Calculations on a short-circuited Ru(0001)/ZrO2(111)/Ru(0001) capacitor with a polar Pca2_1 film (6 cation planes thick, hcp Ru strained to fit the film, abrupt single-domain model, polarization counted from cubic fluorite, polarized from bottom to top, with one O vacancy just above cation plane 5 from the bottom (by its place in the cubic fluorite), on a site that is fourfold in the bulk, one per 46 Å², neutral cell, planes counted from the interface that the polarization points away from) with r2SCAN+rVV10 (remark: not checked against measurements) yield a layer-resolved out-of-plane cation–anion polar shift (cation layer 1) of 0.13 Å, a layer-resolved out-of-plane cation–anion polar shift (cation layer 2) of 0.15 Å, a layer-resolved out-of-plane cation–anion polar shift (cation layer 3) of 0.15 Å, a layer-resolved out-of-plane cation–anion polar shift (cation layer 4) of 0.16 Å, a layer-resolved out-of-plane cation–anion polar shift (cation layer 5) of 0.15 Å and a layer-resolved out-of-plane cation–anion polar shift (cation layer 6) of 0.46 Å.

Calculations on a short-circuited metal-insulator-metal stack (metal: Pt(111), insulator: wurtzite Al0.67Sc0.33N(0001)) (8 cation planes thick, ordered alloy with zigzag chains of the rarer cation, fcc Pt strained to fit the film, single domain, with 1/3 F added for each outermost cation at its top interface, polarized toward the top interface, planes counted from the interface that the polarization points away from) with r2SCAN+rVV10 (remark: not checked against measurements) yield a layer-resolved out-of-plane cation–anion polar shift (cation layer 1) of 0.41 Å, a layer-resolved out-of-plane cation–anion polar shift (cation layer 2) of 0.48 Å, a layer-resolved out-of-plane cation–anion polar shift (cation layer 3) of 0.47 Å, a layer-resolved out-of-plane cation–anion polar shift (cation layer 4) of 0.47 Å, a layer-resolved out-of-plane cation–anion polar shift (cation layer 5) of 0.48 Å and a layer-resolved out-of-plane cation–anion polar shift (cation layer 6) of 0.47 Å.